CdMnTe2 in Cm (biaxial ε∥ = -1%, (001) plane) was studied in PBEsol, where its largest on-site spin moment equals 4.100 μB, its total energy per atom referenced to zero strain equals 1.312 meV/atom and its average of the two in-plane principal stresses (tension taken as positive) equals -0.658 GPa.
Within r2SCAN, YScTe in P4/nmm is found to have a density of states N(E) averaged over approximately EF ± 0.2 eV of 0.884 states/eV per atom, a Voigt–Reuss–Hill shear modulus of 38.21 GPa, a Young's modulus (Voigt–Reuss–Hill average) of 97.36 GPa, an elastic stiffness constant C11 of 105.5 GPa, an elastic stiffness constant C12 of 61.42 GPa and an elastic stiffness constant C13 of 48.85 GPa.
CdZn5Se2Te4 in P3m1 was studied in evGW0@r2SCAN, where its theoretical Eg^dir equals 1.513 eV.
Within optB88-vdW, Ga2SSe2 in Cc is found to have a formation energy per atom of -0.69 eV per atom.
Within HSE06, AgCdPS4 in I-4 is found to have a theoretical Eg of 3.10 eV.
Within PBEsol, MgZnSn2P4O16 in C2/m is found to have a CBM effective mass of 0.47 m_0.
C6H2I2N2O in P212121 was studied in TASK (remark: doubtful), where its CBM effective mass equals 7.23 m_0.
Within PET-OMat-S (machine-learned potential), NbMo3Co3 in P-6m2 (uniaxial [11-20] strain of -2.25%, laterally clamped) is found to have a total energy per atom referenced to zero strain of 8.797 meV/atom and a uniaxial normal stress (compression negative) of -9.478 GPa.
Ce2IrGe in P21/m was studied in rMS-RPBEl (remark: doubtful: it includes the strain energy of another functional's geometry), where its formation energy per atom equals -0.74 eV per atom.
Within r2SCAN, La6FeCoSn2 in I4mm (uniaxial [100] strain of -1%) is found to have a density of states N(E) averaged over approximately EF ± 0.2 eV of 0.592 states/eV per atom.
Ti2ZrSe2Te4 in P3m1 (biaxial ε∥ = -1.6%, (0001) plane) was studied in r2SCAN+rVV10, where its cell volume per atom equals 27.2 Å^3/atom.
In2AlGa3Se6 in P-1 (P-1 atomic arrangement with 20% mixed pairs) was studied in LDA (remark: doubtful: it includes the strain energy of another functional's geometry), where its configurational energy (Cm ordering taken as zero) equals 7.239 meV/atom.